Calculated properties

With ωB97X-D3(BJ), we obtain for the RhClF5 + HCl → RhCl2F4 + HF TS (protolysis, gas phase) (quartet path) a bond-breaking Rh···F distance of 2.67 Å, a Mayer bond order of the breaking Rh–F bond of 0.15, a bond-breaking H···Cl distance of 2.31 Å, a Mayer bond order of the breaking H–Cl bond of 0.05, a r_Rh–Cl (forming bond) of 2.93 Å and a Mayer bond order of the forming Rh-Cl bond of 0.29.